Calculated properties

CsNa4Li [I4/mcm] | r²SCAN | D_calc: 1.29 g/cm³ | energy relative to competing phases: 63 meV per atom | cohesive energy: 1.03 eV/atom | N(E_F): 0.56 per eV per atom
Ca3Mn2N2F4 [R-3m] | r²SCAN | D_calc: 3.85 g/cm³ | energy relative to competing phases: 76 meV per atom | cohesive energy: 4.95 eV/atom
MgVSiO4 [Imma] | r²SCAN | D_calc: 4.02 g/cm³ | energy relative to competing phases: 35 meV per atom | cohesive energy: 6.02 eV/atom
Fe3AlO6 [R-3] | r²SCAN | D_calc: 5.00 g/cm³ | energy relative to competing phases: 33 meV per atom | cohesive energy: 5.52 eV/atom
TaV2B4S [P-6m2] | r²SCAN | D_calc: 7.76 g/cm³ | energy relative to competing phases: 110 meV per atom | cohesive energy: 6.44 eV/atom | N(E_F): 0.48 per eV per atom
Sr2BC2N2(CN) [C2] | r²SCAN | D_calc: 3.15 g/cm³ | cohesive energy: 5.64 eV/atom
Fe2AuF3 [C2] | r²SCAN | D_calc: 5.50 g/cm³ | energy relative to competing phases: 418 meV per atom | cohesive energy: 3.92 eV/atom
UCoB2 [Pnma] | r²SCAN | D_calc: 11.79 g/cm³ | energy relative to competing phases: 158 meV per atom | cohesive energy: 5.96 eV/atom | N(E_F): 0.80 per eV per atom